Simulation summary

formula & space group & case & functional & result \\
\hline
tetragonal MgTiIn₂ & P4/mmm & - & DFT (r2SCAN) & magnetic moment 0.00 μB per atom \\
orthorhombic Ga₃SiCN₃ & Pmn2₁ & temperature: 300 & Boltzmann equation in PET-MAD, on a structure that the potential relaxed and DFT didn't & mean lattice thermal conductivity at 300 K by the Boltzmann equation in a learned potential 112.12 W/(m K); lattice thermal conductivity in its best direction at 300 K by the Boltzmann equation in a learned potential 139.05 W/(m K); lattice thermal conductivity in its worst direction at 300 K by the Boltzmann equation in a learned potential 90.25 W/(m K); ratio of the best direction's lattice thermal conductivity to the worst's at 300 K by the Boltzmann equation in a learned potential 1.54; mean lattice thermal conductivity with one isotope of each element at 300 K by the Boltzmann equation in a learned potential 122.45 W/(m K); mean width of the phonons, as a share of their frequency, at 300 K by the Boltzmann equation in a learned potential 0.24 % \\
monoclinic ordered Ga₀.₂₅Al₀.₇₅N & Pm & - & DFT (r2SCAN) & lattice thermal conductivity along a at 300 K by the Boltzmann equation in r2SCAN 123.19 W/(m K); lattice thermal conductivity along b at 300 K by the Boltzmann equation in r2SCAN 174.74 W/(m K); lattice thermal conductivity along c at 300 K by the Boltzmann equation in r2SCAN 130.70 W/(m K); free path beyond which half of the heat is carried at 300 K by the Boltzmann equation in r2SCAN 519.1 nm; mean lattice thermal conductivity with one isotope of each element at 300 K by the Boltzmann equation in r2SCAN 148.45 W/(m K); share of the heat-carrying phonons' scattering that is by four-phonon collisions at 300 K by the Boltzmann equation in r2SCAN 2.0 % \\
cubic Li₂AgAl & F4̄3m & - & G0W0 from r2SCAN & lifetime of electrons at 2 eV by G0W0 4.5 fs; inelastic mean free path of electrons at 2 eV by G0W0 4.6 nm; inelastic mean free path of electrons at 5 eV by G0W0 2.1 nm; lifetime of holes at 2 eV by G0W0 3.8 fs; inelastic mean free path of holes at 2 eV by G0W0 3.2 nm \\
BeZnSi2P4 & I-4 & temperature: 600, bands: hse06, doping: 19 & Boltzmann transport at a constant relaxation time (r2SCAN's bands fitted to HSE06's, with spin-orbit coupling) & Seebeck coefficient with 10¹⁹ holes per cm³ at 600 K from the bands alone 455 μV/K; conductivity mass with 10¹⁹ holes per cm³ at 600 K 0.52 mₑ; complexity factor with 10¹⁹ holes per cm³ at 600 K 5.9; peak power factor with holes at 600 K for 10 fs 54.0 μW/(cm K²); peak power factor with holes at 600 K for 10 fs along the best axis 54.2 μW/(cm K²); ratio of the best axis's peak power factor with holes at 600 K to the worst axis's at that doping 1.0 \\
monoclinic Pd₆Ag₃Te & P2/m & temperature: 300 & DFT (r2SCAN) & share of the heat-carrying phonons' scattering that is by four-phonon collisions at 300 K by the Boltzmann equation in r2SCAN 14.4 %; free path beyond which half of the heat is carried at 300 K by the Boltzmann equation in r2SCAN 3.8 nm \\
cubic Ca₆SnO₈ & Fm3̄m & - & DFT (r2SCAN) & shear modulus 71 GPa; Young's modulus 174 GPa \\
Ca3Ga2Ge3O12 & Ia-3d & - & DFT (r2SCAN) & formation energy -2.47 eV per atom \\
hexagonal dimagnesium plumbide & P6̄2m & - & DFT (r2SCAN) & magnetic moment 0.00 μB per atom \\
Cu2CdSnSeS3 & Cm & (010) surface & DFT (r2SCAN) & surface energy 0.58 J/m² \\
Sc8ZrN6 & R-3 & (01-18) surface & DFT (r2SCAN) & work function 3.35 eV \\
Mg2ZnAs2 & P3m1 & temperature: 900, bands: hse06, carriers: holes, doping: 19 & perturbation theory (r2SCAN) & electronic permittivity, as AMSET was given it 10.8 \\
monoclinic Ga₂Si₂O₇(100) slab & P2₁/c & - & DFT (r2SCAN) & ionization energy 8.45 eV \\
SrGa2N2 & R-3m & - & strained cells' levels (r2SCAN, without spin-orbit coupling) & holes' deformation potential 2.1 eV \\
monoclinic ZnMnIn₄S₈ & Cm & - & r2SCAN+rVV10 & bulk modulus 46 GPa \\
rhombohedral Hf₄CN₃ & R3̄m & - & the Boltzmann equation for a metal (r2SCAN, scaled by Ziman's formula, with PBEsol's spin-orbit correction) & phonon-limited resistivity at 77 K by Ziman's formula in r2SCAN, with any correction for spin-orbit coupling 2.10 μΩ cm \\